First-principles data

| compound | symmetry | theory | result |
|---|---|---|---|
| Y₂Ni₄CuSb₃ | P4̄m2 | DFT (r2SCAN) | unscreened plasma energy of free electrons 3.64 eV; least unscreened plasma energy over polarisations 2.64 eV; lowest plasmon 15.56 eV; sunlight absorbed by an opaque piece 47 %; daylight through a 10 nm film 38 %; width of hyperbolic range 0.00 eV |
| Hf₅Ru₆Al | Immm | DFT (r2SCAN) | field gradient Vzz (Al) -0.04 ×10²¹ V/m²; field gradient's asymmetry (Al) 0.06; quadrupole coupling size (Al) 0.149 MHz; highest NQR line (Al) 0.045 MHz |
| Rb2NiAs2 | Cmcm | r²SCAN+rVV10 | gap slope with pressure 21.2 meV/GPa; computed gap slope with log volume -0.51 eV; computed least direct gap slope with log volume -0.61 eV; hydrostatic bulk modulus 24.3 GPa |
| KPr(SeO₄)₂ | P2₁/c | DFT (r2SCAN) | electron density of states mass 0.65 m_e; effective density of conduction states at 300 K 1.3e+19 per cm³; distance to the next conduction band 0.67 eV; hole mass 13 m_e; hole density of states mass 8.9 m_e; effective density of valence states at 300 K 6.7e+20 per cm³ |
| Sc2Ni3Ge | R-3m | DFT (r2SCAN) | field gradient Vzz (Sc) -0.66 ×10²¹ V/m²; field gradient's asymmetry (Sc) 0.00; quadrupole coupling size (Sc) 3.51 MHz; highest NQR line (Sc) 0.752 MHz; field gradient Vzz (Ni) -1.71 ×10²¹ V/m²; field gradient's asymmetry (Ni) 0.66 |
| RaBe2P2 | I4/mmm | DFT (r2SCAN) | field gradient Vzz (Ra) -20.5 ×10²¹ V/m²; field gradient's asymmetry (Ra) 0.00; field gradient Vzz (Be) 0.018 ×10²¹ V/m²; field gradient's asymmetry (Be) 0.00; quadrupole coupling size (Be) 0.023 MHz; highest NQR line (Be) 0.011 MHz |
| Zr₆In₂ON | I4/mmm | DFT (r2SCAN) | electrons per atom (filled shells, O 2p) 4.8; band centre from the Fermi level (filled shells, O 2p) -7.41 eV; electrons per atom (filled shells, N 2p) 4.0; band centre from the Fermi level (filled shells, N 2p) -5.19 eV |
| PdGa3 | Cmcm | DFT (r2SCAN) | states at the Fermi level 0.24 per eV per atom |
| Na2Se3 | Pnma | r²SCAN shifted to the HSE06 gap | refractive index at 589 nm (along a) 3.67; refractive index at 589 nm (along b) 1.94; refractive index at 589 nm (along c) 3.07 |
| La8Al2Sn | Immm | DFT (r2SCAN) | field gradient Vzz (Al) 1.33 ×10²¹ V/m²; field gradient's asymmetry (Al) 0.37; quadrupole coupling size (Al) 4.70 MHz; highest NQR line (Al) 1.37 MHz; field gradient Vzz (Sn) -8.14 ×10²¹ V/m²; field gradient's asymmetry (Sn) 0.19 |
| Rb₂BaU₂S₇ | I4/mmm | r²SCAN+rVV10 | electron effective mass 7.00 m_e |
| Zr₅Al₃C | P6₃/mcm | DFT (r2SCAN) | colour CIELAB (L*) 77; colour CIELAB (a*) 0.00; colour CIELAB (b*) 0.00; colour CIELAB (C*) 0.00 |